Simulation summary

* BN (boron nitride) (space group F-43m, no. 216), coherent twin boundary with (111) as the twin plane, rotation-type twin, compressed by 3% perpendicular to the fault plane, constant-stress enthalpy including the work term: HSE06 on r²SCAN geometries step in an electron's potential energy across the fault (going towards the cation face) 0.044 eV
* bare, unpassivated (100) TiN, Cl atom (bonded to Al, and to Ti of the surface; one of 3 alike) of intact adsorbed AlCl3, coverage = 0.86/nm2: RPBE ΔSCF on r²SCAN+rVV10 geometries (remark: its lab check passed, but had no case like this) core-level Cl 2p3/2 binding energy (from the Fermi level, calibrated to one measured line) 200.28 eV
* amorphous In-Ga-Zn-O (In:Ga:Zn = 3:1:2), O atom (bonded to 3 In and 1 Zn at 1.97 to 2.28 Å), quenched, defect-free, sample ID 2: LAK on r²SCAN geometries (remark: such values missed their lab check; a learned potential made the glass; the sign means little, as η is near 1) quadrupole coupling C_Q of ¹⁷O -1.23 MHz
* MgCp2 adsorbed on hydroxylated monoclinic HfO2(-111), with 2.3 terminal OH and 2.3 bridging OH per nm², adsorbed without dissociation, 0.76/nm²: r²SCAN+rVV10 (remark: partly dissociated, with a bond stretched by over 18%) net Bader charge on the adsorbate 0.21 e, vacuum level shift on adsorption 0.13 eV